Computed values

At the DFT-HSE06 level, tantalum molybdenum nitride (Ta₂MoN₃) (space group P6̄m2) (remark: doubtful: it includes the strain energy of another functional's geometry) shows a formation energy of -0.90 eV atom⁻¹. According to RS-DDH+SOC, neutral Ga_Ag in AgGaBr₂I₂ (space group P1) (30-atom cell) has a calculated widest gap in the density of states around EF of 4.432 eV and a calculated energy separation between the highest filled and lowest empty states of 4.432 eV. At the MS1 level, Mn4Ir2Co4NiPdGa4 (space group I-42m) (remark: doubtful: it includes the strain energy of another functional's geometry) shows a formation energy of -0.48 eV atom⁻¹. At the mBEEF level, the (110) surface plane of Ba-Sr-Pd compound BaSr₂Pd₂ (space group Cmc2₁) (13.2 Å film) shows an average DOS within approximately ±0.2 eV of the Fermi level of 0.486 states/eV per atom.